First-principles data

## FeCoNi (space group Pnma)
LDA (VWN) results
DOS within ~0.4 eV of E_F: 1.470 states/eV per atom
spin polarization near E_F: -10.78 %
largest atomic spin magnetic moment: 2.392 Bohr magnetons

## tetragonal Nb₂MnIn (space group P4/mmm), -1% biaxial strain in the (001) plane
DFT (PBEsol) results
volume: 16 Å³ per atom

## trigonal InGa₃NAs₃ (space group P3m1)
PET-OMat-S (machine-learned potential) results
Voigt–Reuss–Hill shear modulus: 12.58 GPa
VRH Young's modulus: 35.37 GPa
single-crystal elastic constant C11: 72.37 GPa
single-crystal elastic constant C12: 67.20 GPa
single-crystal elastic constant C13: 37.29 GPa
single-crystal elastic constant C33: 136.6 GPa

## NbRu5CuAl5 (space group I-4m2)
DFT (r2SCAN) results
formation energy from the elements: -0.7 eV per atom

## rhombohedral Hg₅Se₄Te (space group R3m)
SOGGA11 results
formation energy from the elements: -0.3 eV per atom

## triclinic C₁₄H₄S₁₂ (space group P1̄), -3% biaxial strain in the (001) plane
DFT-LDA results
computed bandgap energy: 0.8 eV

## tetragonal Lu₂SbO₂ (space group I4/mmm)
DFT (PBEsol) results
remark: without LO-TO splitting
highest Γ-point phonon frequency: 575 1/cm

## orthorhombic CdHg₃STe₃ (space group Amm2), -1% biaxial strain in the (001) plane
MACE-MPA-0 (machine-learned potential) results
ΔE vs. the undeformed cell: 0.803 meV atom⁻¹
direction-averaged in-plane stress σ_ip (positive for tension): -0.376 GPa

## rhombohedral Sb₂Te₃ (space group R3̄m)
r2SCAN+D3(BJ) results
remark: doubtful
DOS within ~0.2 eV of E_F: 0.273 states/eV per atom

## AsSe (space group P21/c), +2% uniaxial strain along [010]
rev-vdW-DF2 results
hole conductivity effective mass (directional harmonic mean): 0.779 mₑ
ΔE vs. the undeformed cell: 0.552 meV atom⁻¹
longitudinal stress in uniaxial tension (+) or compression (−): 0.344 GPa

## Mn2Ni3Ge (space group P63/mmc)
PET-OMat-S (machine-learned potential) results
remark: without LO-TO splitting
highest Γ-point phonon frequency: 392 1/cm

## Ga4AlPN6 (space group R3)
hybrid DFT (HSE06) results
remark: doubtful
conduction-band effective mass: 0.49 mₑ

## tetragonal CrN (space group I4/mmm), -2% uniaxial strain along [100]
MACE-MPA-0 (machine-learned potential) results
ΔE vs. the undeformed cell: 0.532 meV atom⁻¹
longitudinal stress in uniaxial tension (+) or compression (−): -1.277 GPa

## B2 NiMn, +2% uniaxial strain along [001], other dimensions held
DFT (r2SCAN) results
DOS within ~0.2 eV of E_F: 0.498 states/eV per atom
average electron speed at the Fermi level: 4.329 10⁵ m/s
spin polarization near E_F: -35.17 %
largest atomic spin magnetic moment: 3.900 Bohr magnetons
ΔE vs. the undeformed cell: 3.036 meV atom⁻¹
longitudinal stress in uniaxial tension (+) or compression (−): 3.817 GPa

## Co2Pt4AuPd (space group P4mm)
DFT (PBEsol) results
formation energy from the elements: 0.0 eV per atom

## tetragonal Fe₂Ni₉Pb (space group P4/mmm)
DFT-LDA results
DOS within ~0.4 eV of E_F: 0.874 states/eV per atom
spin polarization near E_F: -40.91 %
largest atomic spin magnetic moment: 2.877 Bohr magnetons